{"formula": "zircon-type HfSiO4", "case": "B-Ti pair (B(Si)–Ti(Hf)), charge 0, spin 1/2, about Cs symmetry, nucleus: Ti with 8 O at 1.98 to 2.28 Å, part of the defect, 2.03 Å from the atom with the most spin", "xc": "PBEsol on HSE06 geometries", "remark": "a lower, rearranged state exists", "net spin on the atom (in its Voronoi cell) [electrons]": -0.037}
{"formula": "HfO2", "sg": "Pca21", "case": "La-La pair (La(Hf)–La(Hf)), charge -1, spin 1/2, about C1 symmetry, nucleus: O with 2 Hf at 1.99 to 2.13 Å, 1 O at 2.25 Å and 1 La at 2.58 Å, 2.25 Å from the atom with the most spin", "xc": "r²SCAN on HSE06 geometries", "remark": "this charge is never the stable one; the defect's images may have set the spin's place; the electron may be partly the host's own; in a test radical the isotropic part was over 25% off the all-electron value", "isotropic ¹⁷O hyperfine coupling a [MHz]": -65.9, "axial ¹⁷O hyperfine coupling b (A∥ = a + 2b) [MHz]": -65.2}
{"formula": "AlN", "case": "O-Si pair (O(N)–Si(Al)), charge +1, spin 1/2, about Cs symmetry, nucleus: Al with 1 O at 1.82 Å and 3 N at 1.86 to 1.89 Å, 3.35 Å from the atom with the most spin, mean of 2 alike", "xc": "HSE", "remark": "this charge is never the stable one", "quadrupole coupling eQVzz/h of ²⁷Al [MHz]": 6.41, "field-gradient asymmetry η": 0.80, "net spin on the atom (in its Voronoi cell) [electrons]": 0.009}
{"formula": "interstitial H in amorphous In-Zn-O with an In/Zn atomic ratio of 1/5", "case": "150-atom cell, configuration 6", "xc": "r²SCAN + transition-state theory", "remark": "a learned potential made the glass; the activation energy is too high, to judge by measurements", "log10 of the defect's diffusivity in cm²/s (charge +1, at 100 °C)": -13.7, "log10 of the defect's diffusivity in cm²/s (charge +1, at 200 °C)": -11.3, "log10 of the defect's diffusivity in cm²/s (charge +1, at 300 °C)": -9.7, "log10 of the defect's diffusivity in cm²/s (charge +1, at 400 °C)": -8.5}
{"formula": "fluorinated wurtzite ZnO(10-10), with 11.9 F per nm²", "case": "surface Zn atom (bonded to 2 O and 2 F, and to O of the adsorbate; 1.0 Å below the adsorbate-free surface's top heavy atom) beside intact adsorbed RuO4, coverage 0.75 per nm²", "xc": "r²SCAN ΔSCF on r²SCAN+rVV10 geometries", "remark": "its lab check passed, but had no case like this; the surface is metastable, as it has a lower form; its calibration, in a metal, may not carry over", "core-level Zn 2p3/2 binding energy (from the vacuum level of the adsorbate-free surface, calibrated to one measured line) [eV]": 1028.04}
{"formula": "the reaction Ni(Me-amd)2(g) + 1/3 Si3H8(g) → NiSi(s) + 2 CH3NC(CH3)NCH2(g) + 7/3 H2(g)", "case": "Me-amd: N,N'-dimethylacetamidinate", "xc": "ωB97M(2) with measured sublimation enthalpies and rev-vdW-DF2's formation energy of the solid", "remark": "the same calculation in ωB97M-V missed its lab check", "reaction enthalpy at 298 K [eV]": 0.98}
{"formula": "CoSi2", "sg": "Fm-3m", "case": "cleavage along a (111) plane doped with Cr at Co sites, fluorite lattice, Cr sheet at 2.05 per nm² = 1 per 4 2D primitive cells, neutral cell, interplanar spacing at the cut 1.53 Å, Si termination on both cleaved faces", "xc": "PBEsol on rescaled r²SCAN geometries", "remark": "not checked against measurements", "change in the relaxed work of separation per Cr atom (its segregation energy from the crystal to the new surface, negative if it embrittles) [eV]": -0.40, "relative change in the relaxed work of separation (from the pure crystal's) [%]": -3.8, "relaxed work of separation (both faces together) [J/m²]": 3.29}
{"formula": "amorphous Ga-Zn-O with Ga:Zn = 5:1", "case": "O atom (bonded to 3 Ga; 3.01 Å from the defect) at an O vacancy (charge 0; the missing O was bonded to 2 Ga and 1 Zn; nearest metals Zn at 1.6 Å, Ga at 1.7 Å, Ga at 1.7 Å, Ga at 3.2 Å and Ga at 3.7 Å)", "xc": "LAK on r²SCAN geometries", "remark": "such values missed their lab check; a learned potential made the glass", "quadrupole coupling C_Q of ¹⁷O [MHz]": 6.08}